Task: estimate the HSE06 on r2SCAN+rVV10 geometries result for wurtzite AlN with Sc on 50% of the cation sites ((0001) film at -3% biaxial strain, one quasi-random Al24Sc24N48 cell) (remark: this method missed its lab check).
Answer: calculated band-gap energy (counting any defect levels) 4.52 eV

Task: estimate the RPBE ΔSCF on r2SCAN+rVV10 geometries result for an N atom (in C10H24MoN3; bonded to C and Mo, and to 2 Mo of the surface; one of 2 alike) of reacted Mo(NtBu)2(NMe2)2 (split into C10H24MoN3 (on Mo) and C2H6N (on Mo)) on bare Mo(110) (coverage 0.65 per nm²) (remark: not checked against measurements; other products may be lower).
Answer: core-level N 1s binding-energy shift (relative to N bonded to C and Mo in gaseous Mo(NtBu)2(NMe2)2, after adding the adsorbate-free surface's work function) 0.11 eV